DFT results

When $\mathrm{Cl_{i}}$ in hexagonal palladium silicide in P$\bar{6}$2m, no. 189 (under 1 bar each of HCl and H2, if no compound forms) is calculated with r2SCAN+rVV10 on rescaled r2SCAN geometries (remark: not checked against measurements), the log10 of the equilibrium concentration of dissolved Cl in atoms per host atom at 100 °C is -46.6, the log10 of the equilibrium concentration of dissolved Cl in atoms per host atom at 400 °C is -28.1 and the log10 of the equilibrium concentration of dissolved Cl in atoms per host atom at 800 °C is -19.5.
We ran r2SCAN+rVV10 on rescaled r2SCAN geometries on interstitial Cl in V2AlC in P63/mmc (under 1 bar each of HCl and H2, if no compound forms) (remark: not checked against measurements) and found that its log10 of the equilibrium concentration of dissolved Cl in atoms per host atom at 100 °C is -60.8, its log10 of the equilibrium concentration of dissolved Cl in atoms per host atom at 400 °C is -36.3 and its log10 of the equilibrium concentration of dissolved Cl in atoms per host atom at 800 °C is -24.9.
We ran r2SCAN+rVV10 on rescaled r2SCAN geometries on $\mathrm{Cl_{i}}$ in hexagonal AlCTi$_2$ in P6$_3$/mmc, no. 194 (under 1 bar each of HCl and H2, if no compound forms) (remark: not checked against measurements) and found that its log10 of the equilibrium concentration of dissolved Cl in atoms per host atom at 100 °C is -26.1, its log10 of the equilibrium concentration of dissolved Cl in atoms per host atom at 400 °C is -17.0 and its log10 of the equilibrium concentration of dissolved Cl in atoms per host atom at 800 °C is -12.7.